formula  space group  system  method  remark  result
Ca16Al24Cr3SbO64  I-4  -  r2SCAN meta-GGA  -  cell volume per atom 14.9 A^3/atom
HfSnO4  Cmmm  -  DD-RSH-CAM with spin-orbit coupling  -  computed Eg 5.41 eV
Sr3Ge2Se7  P21/c  -  HSE06 hybrid DFT  -  computed Eg 2.50 eV
TiS3  P21/m  (10-1) surface  r2SCAN+rVV10  -  surface energy 0.38 J/m2
ZrSc₂N₃  Immm, #71  interstitial B atom  r2SCAN meta-GGA  with one N atom pushed out of its site  binding energy of an extra boron atom to the host lattice -4.84 eV; change in cell volume induced by one extra boron atom 14.8 Å³
Ge3As2Te6  R-3m  -  r2SCAN+D4  -  magnetic moment 0.00 μB per atom
GaAg₂BS₄  I4̄, #82  -  r2SCAN+rVV10  -  magnetic moment 0.00 μB per atom
W₂C (ditungsten carbide)  P3̄1m, #162  dilute limit of Sc doping  r2SCAN meta-GGA  -  scandium heat of solution -1.62 eV; dissolution energy of scandium at saturation -0.38 eV; misfit volume of Sc 2.8 Å³
cubic antiperovskite AlLa₃N  -  face: (1 1 0), rich: La  r2SCAN meta-GGA  -  γ_(110) (most stable termination, La-rich limit) 0.88 J/m2
SnMn₄Sr₇Sb₄O₂₄  P1, #1  -  HSE06 hybrid DFT  -  E_f -2.15 eV/atom
(112̄) Cr₁₂PbBa₁₇S₃₆ surface  C2, #5  -  r2SCAN meta-GGA  may be polar  surface energy 0.70 J/m2
Au2SnF8  C2/m  -  r2SCAN meta-GGA  -  computed Eg 1.25 eV
ordered CdTe₀.₇₅S₀.₂₅  Pmm2, #25  -  HSE06 with spin-orbit coupling where it matters, averaged at 300 K, over all directions  -  avg. mh* at the HSE06 level 0.41 m0
double perovskite MnNiSm₂O₆  -  neutral vacancy on the O sublattice  r2SCAN meta-GGA  4f moments left out  vacancy-induced change in total magnetic moment 0.00 μ_B
(213) Au₃Pd surface  I4/mmm, #139  -  r2SCAN meta-GGA  -  surface energy 1.20 J/m2
CeSrN₂  R3̄m, #166  -  r2SCAN meta-GGA  -  magnetic moment 0.00 μB per atom
HgAg₂Se₂  C2/m, #12  -  HSE06 hybrid DFT  -  computed smallest valence-to-conduction band separation at the same k-point 1.76 eV; computed Eg^SOC 1.15 eV
BaTi₂O₅ (barium dititanate)  Pnma, #62  -  HSE06 hybrid DFT  -  E_f -3.25 eV/atom
RhAs3  Im-3  -  r2SCAN meta-GGA  -  G 84 GPa; Young's modulus E 207 GPa
(010) ordered Mg₀.₅Zn₀.₅S surface  Pna2₁, #33  -  r2SCAN meta-GGA  -  molecular H₂ adsorption energy (DFT, r2SCAN) -0.15 eV
SmHf2Rh3  P4/mmm  -  DFT (PBEsol)  -  cell volume per atom 18.1 A^3/atom
Hf3Ru3SiAs2  P-62m  (10-10) surface  r2SCAN meta-GGA  -  WF 3.91 eV
M'-yttrium tantalate  P2/c, #13  substitutional Mo impurity at the Ta site  r2SCAN, against HSE06's band edges  -  donor CTL below the CB minimum 2.49 eV; acceptor ionization energy 4.09 eV; min(ET − EV, EC − ET) for the deepest defect level 2.49 eV
Ti₃Pb₂O₈  C2/m, #12  neutral vacancy on the O sublattice, in the oxygen-rich limit  r2SCAN meta-GGA  -  formation enthalpy 4.74 eV